DFT results

r2SCAN+rVV10 gives V<sub>2</sub>AlC(0001) (P6<sub>3</sub>/mmc)/RuO<sub>2</sub>(101) (P4<sub>2</sub>/mnm) a work of separation of 4.98 J m-2, a d<sub>min</sub> (film–substrate) of 1.75 Å and a work function difference (V<sub>2</sub>AlC minus RuO<sub>2</sub>) of -0.54 eV. HSE06+SOC gives the GaAs<sub>0.875</sub>P<sub>0.125</sub>/Ge heterojunction, (110) orientation, at the in-plane lattice constant of Ge (remark: this method failed a lab check: barrier for electrons) a conduction band discontinuity ΔE<sub>c</sub> (positive if higher in Ge) of -0.055 eV. r2SCAN+rVV10 with HSE06 band edges predicts that As<sub>2</sub>S<sub>3</sub>(010) (P2<sub>1</sub>/c)/BaO(100) (Fm-3m) has a valence band discontinuity ΔE<sub>v</sub> (positive if higher in As<sub>2</sub>S<sub>3</sub>) of -0.37 eV and a conduction band discontinuity ΔE<sub>c</sub> (positive if higher in As<sub>2</sub>S<sub>3</sub>) of -0.89 eV. r2SCAN+rVV10 gives LaRh(010) (Cmcm)/KNiF<sub>3</sub>(100) (Pm-3m) a d<sub>min</sub> (film–substrate) of 2.71 Å and an interface dipole barrier of -0.78 eV. r2SCAN with HSE06 band edges predicts that crystalline NbTaN2 on amorphous HfO2 with 4.5 O/nm² between them (remark: a learned potential made the glass; doubtful) has a p-type barrier height of 3.305 eV. r2SCAN+rVV10 gives LaOCl(001) with a Hf(0001) overlayer a film–substrate separation of 1.86 Å. r2SCAN+rVV10 predicts that Co<sub>2</sub>FeAl(111) (Fm-3m)/ZrPtGe(001) (Pnma) has a work of separation of 4.69 J m-2, a d<sub>min</sub> (film–substrate) of 2.41 Å and a work function difference (Co<sub>2</sub>FeAl minus ZrPtGe) of -0.55 eV. r2SCAN with HSE06 band edges gives VCoSi in contact with CdSe(0001) (remark: this method failed its lab check) an n-type barrier height of -0.43 eV and a p-type barrier height of 1.84 eV. r2SCAN+rVV10 predicts that α-silicon nitride-structured Si<sub>3</sub>N<sub>4</sub>(0001) with an Os(0001) overlayer has a film–substrate separation of 1.76 Å. HSE06+SOC predicts that the Zn<sub>0.375</sub>Cd<sub>0.625</sub>Se/Hg<sub>0.3125</sub>Mg<sub>0.6875</sub>S<sub>0.625</sub>Te<sub>0.375</sub> heterojunction, (001) orientation, at the in-plane lattice constant of Zn<sub>0.375</sub>Cd<sub>0.625</sub>Se has a conduction band discontinuity ΔE<sub>c</sub> (positive if higher in Hg<sub>0.3125</sub>Mg<sub>0.6875</sub>S<sub>0.625</sub>Te<sub>0.375</sub>) of 0.208 eV, a valence band discontinuity ΔE<sub>v</sub> (positive if higher in Zn<sub>0.375</sub>Cd<sub>0.625</sub>Se) of -0.169 eV, a calculated E<sub>g</sub>(Zn<sub>0.375</sub>Cd<sub>0.625</sub>Se) of 1.630 eV and a calculated E<sub>g</sub>(Hg<sub>0.3125</sub>Mg<sub>0.6875</sub>S<sub>0.625</sub>Te<sub>0.375</sub>) of 1.670 eV. r2SCAN+rVV10 with HSE06 band edges predicts that Mg<sub>3</sub>Sb<sub>2</sub>(0001) (P-3m1)/BaTe<sub>2</sub>(101) (I4/mcm) has a valence band discontinuity ΔE<sub>v</sub> (positive if higher in Mg<sub>3</sub>Sb<sub>2</sub>) of 0.15 eV and a conduction band discontinuity ΔE<sub>c</sub> (positive if higher in Mg<sub>3</sub>Sb<sub>2</sub>) of -0.41 eV. HSE06+SOC gives Hg0.5625Zn0.375Mg0.0625S0.625Se0.125Te0.25/Cd0.0625Mg0.9375Se on InP(001) a conduction band discontinuity ΔE<sub>c</sub> (positive if higher in Cd<sub>0.0625</sub>Mg<sub>0.9375</sub>Se) of 1.334 eV, a valence band discontinuity ΔE<sub>v</sub> (positive if higher in Hg<sub>0.5625</sub>Zn<sub>0.375</sub>Mg<sub>0.0625</sub>S<sub>0.625</sub>Se<sub>0.125</sub>Te<sub>0.25</sub>) of 1.103 eV, a calculated E<sub>g</sub>(Hg<sub>0.5625</sub>Zn<sub>0.375</sub>Mg<sub>0.0625</sub>S<sub>0.625</sub>Se<sub>0.125</sub>Te<sub>0.25</sub>) of 0.885 eV and a calculated E<sub>g</sub>(Cd<sub>0.0625</sub>Mg<sub>0.9375</sub>Se) of 3.323 eV. r²SCAN predicts that the crystalline Ir/HfO<sub>2</sub> interface, interfacial oxygen 2 nm⁻² (remark: a learned potential made the glass; this method failed its lab check) has an effective metal work function of 5.342 eV. r2SCAN+rVV10 with HSE06 band edges predicts that NiAl(110) (Pm-3m) on a GaN(110) (F-43m) substrate (remark: this method failed a lab check: a barrier's change between two metals on one substrate) has an n-type barrier height of 1.07 eV and a p-type barrier height of 1.94 eV. a dielectric-dependent hybrid+SOC gives the AgTa<sub>0.75</sub>Nb<sub>0.25</sub>O<sub>3</sub>/KTa<sub>0.25</sub>Nb<sub>0.75</sub>O<sub>3</sub> heterojunction, (001) orientation, at the in-plane lattice constant of SrTiO<sub>3</sub> (remark: this method failed a lab check: barrier for electrons) a conduction band discontinuity ΔE<sub>c</sub> (positive if higher in KTa<sub>0.25</sub>Nb<sub>0.75</sub>O<sub>3</sub>) of -0.484 eV. r2SCAN with hybrid band edges gives amorphous Tb0.8Si0.2O1.6 on SiGe (remark: a learned potential made the glass; this method failed its lab check; 4f levels left out) a ΔE<sub>c</sub> (Tb<sub>0.8</sub>Si<sub>0.2</sub>O<sub>1.6</sub> minus SiGe) of 2.383 eV and a ΔE<sub>v</sub> (barrier for holes from SiGe into Tb<sub>0.8</sub>Si<sub>0.2</sub>O<sub>1.6</sub>) of 2.779 eV. r2SCAN+rVV10 with HSE06 band edges predicts that GaSb(110) (F-43m)/HfS<sub>3</sub>(001) (P2<sub>1</sub>/m) has a valence band discontinuity ΔE<sub>v</sub> (positive if higher in GaSb) of 1.11 eV and a conduction band discontinuity ΔE<sub>c</sub> (positive if higher in GaSb) of -0.21 eV. r2SCAN+rVV10 gives Zr(0001) (P6<sub>3</sub>/mmc)/AlInN<sub>2</sub>(010) (Pmc2<sub>1</sub>) [wurtzite (10-10)] a d<sub>min</sub> (film–substrate) of 2.03 Å and an interface dipole barrier of 0.09 eV. r2SCAN+rVV10 gives Zr<sub>3</sub>Al<sub>3</sub>C<sub>5</sub>(0001) (P6<sub>3</sub>/mmc)/InGaAs<sub>2</sub>(112) (P-4m2) [zincblende (110)] a d<sub>min</sub> (film–substrate) of 2.45 Å and an interface dipole barrier of -2.13 eV. r2SCAN+rVV10 gives YPt<sub>3</sub>(100) (Pm-3m)/BeO(11-20) (P6<sub>3</sub>mc) a d<sub>min</sub> (film–substrate) of 2.21 Å and an interface dipole barrier of 0.15 eV. r2SCAN+rVV10 gives Pm-3n Mo3Ge(100) on R-3 NiTiO3(10-11) a d<sub>min</sub> (film–substrate) of 2.12 Å and an interface dipole barrier of -0.17 eV. HSE06+SOC gives the MgS<sub>0.1875</sub>Se<sub>0.8125</sub>/InP heterojunction, (110) orientation, at the in-plane lattice constant of InP (remark: this method failed a lab check: barrier for electrons) a conduction band discontinuity ΔE<sub>c</sub> (positive if higher in InP) of -0.759 eV. r2SCAN+rVV10 gives C2/m CuAl(11-2) on F-43m YNiSb(110) (remark: this method failed a lab check: work of separation) a work of separation of 2.28 J m-2. r2SCAN+rVV10 gives TaN-ended tungsten carbide-structured TaN(10−11) with a W(110) overlayer a work of separation of 4.62 J m-2, a work of adhesion W<sub>ad</sub> (at most 2γ_metal) of 4.62 J m-2, a Young–Dupré contact angle of 80 ° and a film–substrate separation of 1.96 Å.